DFT results

With DD-PBE0, we obtain for hydrogen interstitial defect in a-In-Sn-O, In/Sn = 9/1 (simulation cell of 153 atoms, sample ID 2) (remark: a learned potential made the glass; the activation energy is too high, to judge by measurements on In-Ga-Zn oxides) an Em (long-range, from the deepest site), q = +1 of 1.08 eV.
With HSE06, we obtain for a complex of Li replacing Ga and Zr replacing Ga in β-Ga2O3 (charge 0, spin 1/2, on the Ga site with 4 O at a mean 1.84 Å and the Ga site with 6 O at a mean 2.00 Å, about C1 symmetry, nucleus: Ga with 6 O at 1.92 to 2.07 Å, 2.0 Å from the atom with the most spin) (remark: the isotropic part lacks core polarization) a smallest-magnitude principal value of the ⁶⁹Ga hyperfine tensor of -56.8 MHz, a ⁶⁹Ga A-tensor eigenvalue of intermediate magnitude of -57.6 MHz and a ⁶⁹Ga A-tensor eigenvalue of largest magnitude of -58.5 MHz.
With r2SCAN+rVV10, we obtain for β-Si3N4(10-10) with 4.5 NH2 and 4.5 NH per nm², after adsorbing 4.5 HF per nm² (1.32 nm² cell) a mean atoms-in-molecules (AIM) charge by Bader partitioning for added H with N coordination number 1 of 0.41 e and a ⟨d(H–N)⟩ for added H bonded to 1 N of 1.021 Å.
With RPBE on rescaled rev-vdW-DF2 geometries, we obtain for Pd in place of one Si atom 0.6 Å below the Co/Si-terminated CoSi(100) surface (remark: the same calculation in rev-vdW-DF2 missed its lab check on pure metals; the clean slab may be magnetic) a substitution energy of Pd for Si relative to bulk Pd and bulk Si of 1.53 eV.